SiSn (Sn content 12.5%)/Ge heterojunction, strained to Ge (001) / HSE06 with spin–orbit coupling (remark: the electron barrier from the first layer into the second missed its lab check) / barrier height for holes going from Si₀.₈₇₅Sn₀.₁₂₅ to Ge -0.464 eV / calculated band gap of Si₀.₈₇₅Sn₀.₁₂₅ 0.733 eV
SrIrGa₄ (Cmcm, No. 63), 193Ir Mössbauer spectroscopy / r2SCAN meta-GGA / ΔEQ(Ir) 1.40 mm/s / main component Vzz of the EFG tensor at Ir 8.75 ×10²¹ V/m² / asymmetry parameter η of the Ir EFG tensor 0.46
rubidium manganese bromide (P6₃/mmc, No. 194) / r2SCAN with spin–orbit coupling / mL(Mn) with spins along the c direction 0.014 μB / Mn orbital moment for magnetization along the b axis 0.013 μB
Ni₅Pd₅Pt₂ (C2/m, No. 12) / r2SCAN with spin–orbit coupling / local orbital moment on Pt with [1 0 0.91] as the spin quantisation axis 0.140 μB / local orbital moment on Pt with [−0.24 0 1] as the spin quantisation axis 0.138 μB